Calculated properties

We ran r²SCAN+rVV10 on layered hexagonal AlN (layers constrained to be planar) co-doped with 2.08% Si on the cation sublattice and 2.08% C on the anion sublattice (σ = 0, single SQS configuration, Al$_{47}$SiCN$_{47}$) and found that its effective coordination number of C is 4.6 and its mean bond length of C is 1.927 Å.